Experimentally, CuGaO2 (R-3m) has a density of 6.034 g/cm³ (X-ray). rev-vdW-DF2 predicts that CuGaO2 (Cmc21) has a lattice parameter a of 3.201 Å, a b of 5.859 Å, a c-axis lattice parameter of 9.995 Å, a volumetric mass density of 5.855 g/cm3, a nearest-neighbor distance averaged over all atoms of 1.888 Å and a shortest O nearest-neighbour distance of 1.837 Å.
GGA-PBEsol predicts that InGaAsSb (R3m) has a lattice parameter a of 4.314 Å, a c-axis lattice parameter of 21.12 Å, a volumetric mass density of 5.581 g/cm3 and a nearest-neighbor distance averaged over all atoms of 2.547 Å.